DFT results

Within PBEsol, ScSb (space group P2₁3) is found to have a modulus of rigidity (Hill average) of 39.47 GPa, a Hill-averaged Young's modulus of 101.0 GPa, a stiffness matrix element C11 of 149.8 GPa, a stiffness matrix element C12 of 39.42 GPa, a stiffness matrix element C44 of 31.46 GPa and a polycrystalline Poisson's ratio ν (Hill average) of 0.279.
InPt₆Fe (space group P4/mmm) was studied in PET-OMat-S (machine-learned potential), where its modulus of rigidity (Hill average) equals 58.02 GPa, its Hill-averaged Young's modulus equals 158.6 GPa, its stiffness matrix element C11 equals 251.8 GPa, its stiffness matrix element C12 equals 169.8 GPa, its stiffness matrix element C13 equals 172.1 GPa and its stiffness matrix element C33 equals 251.6 GPa.
Within PBEsol, AgK₂Cl (space group Cmcm) is found to have a modulus of rigidity (Hill average) of 7.19 GPa, a Hill-averaged Young's modulus of 18.39 GPa, a polycrystalline Poisson's ratio ν (Hill average) of 0.279, a polycrystalline longitudinal elastic wave velocity vl of 2.906 km/s, an aggregate shear-wave velocity VS of 1.609 km/s and a Debye temperature from elastic constants of 166.2 K.
KHF2 (space group P63/mmc) was studied in SevenNet-0 (machine-learned potential), where its modulus of rigidity (Hill average) equals 4.41 GPa, its Hill-averaged Young's modulus equals 12.26 GPa, its stiffness matrix element C11 equals 22.87 GPa, its stiffness matrix element C12 equals 12.12 GPa, its stiffness matrix element C13 equals 16.69 GPa and its stiffness matrix element C33 equals 43.14 GPa.